Calculated properties

Compound & Space group & Theory & Result & lab value \\
\hline
K$_3$TaPoSe$_3$ & R3m & r2SCAN+rVV10 & electron effective mass 1.40 electron masses & - \\
RbCoVF6 & C2/c & r2SCAN+U & magnetic moment 0.1 μB per atom & - \\
Mn3SnC & Pm-3m & r²SCAN & magnetic moment 0.0 μB per atom & saturation moment per atom = 0.42 μB (perovskite, ferromagnetic, per Mn atom) \\
Fr$_2$Au$_2$P$_2$Se$_6$ & C2/m & r2SCAN+rVV10 & volume 31 Å³ per atom & - \\